Calculated properties

Compound; Space group; System; Method; Remark; ΔEf relative to the most stable Pt site (Ni-rich limit set by E_f = 0 for a native defect) [eV]; ΔEf relative to the most stable Pt site (Si-rich limit set by E_f = 0 for a native defect) [eV]; Formation energy above that of the most favorable Pt site, for chemical potentials at the middle of their allowed range [eV]
NiSi2 (nickel disilicide); Fm-3m, No. 225; added Pt atom, in a Ni site, the original Ni pushed off it; RPBE; "not checked against measurements; the real crystal may never be dilute in its defects"; 1.84; 2.89; 2.24